r2SCAN run on PuNpN3 in C2/m finished: number of electrons in occupied 5f states per Pu atom = 5.0, centroid of the occupied Pu 5f PDOS (EF = 0) = -1.69 eV, number of electrons in occupied 2p states per N atom = 3.6, centroid of the occupied N 2p PDOS (EF = 0) = -3.25 eV